We ran r2SCAN meta-GGA on a Zn atom (bonded to 4 O; 3.65 Å from the defect) at an O vacancy (charge +2; the missing O was bonded to 1 Ga and 3 Zn; nearest metals Zn at 2.2 Å, Zn at 2.4 Å, Zn at 2.8 Å, Ga at 2.9 Å and Ga at 3.1 Å) in a-GaZnO (Ga:Zn = 1:5) (remark: such values missed their lab check; a learned potential made the glass; includes a lasting rearrangement of the glass) and found that its ⁶⁷Zn NQCC (C_Q) is 10.3 MHz and its EFG asymmetry parameter η is 0.58.
When a Zn atom (neighbours O at 1.96, 2.00 and 2.04 Å; H at 1.59 Å; nearest metal Zn at 2.72 Å; 1.59 Å from the defect) at an O vacancy with one H 3.5 Å away (charge -1; as H on metal; the missing O was bonded to 1 In and 3 Zn; the metals nearest to the vacant site are In at 1.6 Å, Zn at 1.9 Å, Zn at 2.6 Å, Zn at 2.6 Å and Zn at 3.0 Å) in a-InZnO (In:Zn = 1:5) is calculated with LAK on r²SCAN geometries (remark: such values missed their lab check; a learned potential made the glass; metals trap two of the electrons, and in HSE06 such forms are almost never as stable as charge +1; includes a lasting rearrangement of the glass), the ⁶⁷Zn NQCC (C_Q) is 24.4 MHz and the EFG asymmetry parameter η is 0.75.